Simulation summary

HSE06 gives Zr<sub>Hf</sub> in HfCrPt<sub>6</sub> [P4/mmm] (1 of 4 replaced) an electronic density of states near the Fermi level (within about 0.4 eV) of 0.517 states/eV per atom, an electron spin polarization in an energy window around E<sub>F</sub> of 11.72 %, a total magnetization of the cell of 14.18 μB and a maximum local spin moment of 3.544 μB.
LDA gives neutral Mg<sub>i</sub> in MgAl<sub>4</sub>O<sub>7</sub> [C2/c] (48-atom supercell, referenced to the pure elements) (remark: doubtful: it includes the strain energy of another functional's geometry) a defect formation energy of 2.93 eV.
r2SCAN gives Ge substituting for Al (12-fold site) in Sr3Al11 [C2/m] (1 in 22) (remark: doubtful: the cells may differ in a second way, such as a distortion that only some of them made, so their differences needn't come from the stated change) an electronic density of states near the Fermi level (within about 0.4 eV) of 0.285 states/eV per atom.
SCAN predicts that Ti2CSi [P63/mmc] has an electronic density of states near the Fermi level (within about 0.4 eV) of 0.374 states/eV per atom.
HSE06 gives the (100) face of WTiO<sub>4</sub> [P2<sub>1</sub>2<sub>1</sub>2] (9.3 Å thick) a computed lowest direct bandgap of 1.007 eV.
r2SCAN predicts that Sr<sub>Mo</sub> in A15 Mo<sub>3</sub>Ge (1 of 24 replaced) has a lattice parameter along the a axis of 4.974 Å, a mean distance between the dopant and its 14 nearest neighbours of 2.957 Å and a volume change per atom of 2.400 %.
r2SCAN gives Ag<sub>Cu</sub> in NaTl<sub>3</sub>Cu<sub>4</sub>Te<sub>2</sub>O<sub>12</sub> [C2/m] (1 of 8 replaced) (remark: not the ground state) a lattice parameter along the a axis of 13.01 Å, a unit cell dimension b of 9.454 Å, a lattice constant c of 5.279 Å, a mean distance between the dopant and its 4 nearest neighbours of 2.156 Å and a volume change per atom of 1.698 %.
HISS gives Mg<sub>7</sub>BeC<sub>16</sub> [Immm] (large pair separation) (remark: doubtful: it includes the strain energy of another functional's geometry) an E(pair) − E(isolated defects) of 1.644 eV.
r2SCAN gives Mn substituting for Ni (site 2 of 3) in IrCo10Ni3 [P3m1] (16.7% Mn) an electronic density of states near the Fermi level (within about 0.4 eV) of 0.801 states/eV per atom, an electron spin polarization in an energy window around E<sub>F</sub> of -57.83 %, a total magnetization of the cell of 43.52 μB and a maximum local spin moment of 3.199 μB.
mBEEF gives a (001) thin film of Ta<sub>4</sub>Au (approximately 11 Å thick, {110} in cubic notation, with niobium replacing the outermost tantalum) an electronic density of states near the Fermi level (within about 0.2 eV) of 0.827 states/eV per atom.
PBEsol predicts that Mg3TaTi2Os6 [Cmmm] has a cell volume per atom of 14.9 Å3/atom.
LDA gives the (100) face of WPt<sub>2</sub>Ni [I4/mmm] (9.5 Å thick) an electronic density of states near the Fermi level (within about 0.2 eV) of 0.744 states/eV per atom.
LDA gives the (110) face of Mg<sub>3</sub>ZnAl [C2/m] (8.3 Å thick) an electronic density of states near the Fermi level (within about 0.2 eV) of 0.459 states/eV per atom.
PBEsol gives RuCu<sub>8</sub>Al<sub>3</sub> [P3m1] an electronic density of states near the Fermi level (within about 0.4 eV) of 0.386 states/eV per atom.
r²SCAN+D4 gives the (110) surface of NaBi3O4Br2 [Amm2] (3.9 Å film) an electron affinity χ of 2.86 eV.
HSE06 predicts that Si<sub>Al</sub> (next to 6 Al and 8 Ru) in Ru<sub>3</sub>PtAl<sub>4</sub> [Pmmm] (1 of 16 replaced) has an electronic density of states near the Fermi level (within about 0.4 eV) of 0.242 states/eV per atom.
AM05 gives Ta substituting for W (site 2 of 2) in W2Mo7Pt3 [Pm] (1 in 4) (remark: doubtful: it includes the strain energy of another functional's geometry) an energy of substitution of -0.42 eV.
vdW-DF3-opt2 predicts that the (100) surface of Rb2NaHgF6 [I4/m] (6.1 Å film) has a computed energy band gap of 0.00 eV.
optB86b-vdW+U gives the (11-20) face of FrCrSe<sub>2</sub> [R-3m] (5.8 Å thick) (remark: doubtful: it includes the strain energy of another functional's geometry) a surface energy of 0.50 J/m^2.
PBEsol predicts that the (010) face of HfNiP [Pnma] (7.3 Å thick) has a surface energy of 2.36 J/m^2.
r2SCAN predicts that Pt<sub>2</sub>NiSi<sub>4</sub> [R-3m] has a lattice parameter along the a axis of 3.779 Å and a lattice constant c of 25.30 Å.
r²SCAN+rVV10 predicts that FeIr<sub>2</sub>Pt [I-4m2] has an electronic density of states near the Fermi level (within about 0.4 eV) of 0.768 states/eV per atom, an electron spin polarization in an energy window around E<sub>F</sub> of -7.04 % and a maximum local spin moment of 3.352 μB.
MACE-MPA-0 (machine-learned potential) gives Mo<sub>Ti</sub> (next to 12 Nb and 2 Ti) in Ti<sub>3</sub>Nb<sub>13</sub> [Amm2] (1 of 6 replaced) an energy of substitution of -0.42 eV.
HSEsol gives AuCu<sub>3</sub> [P6<sub>3</sub>/mmc] an electronic density of states near the Fermi level (within about 0.4 eV) of 0.253 states/eV per atom.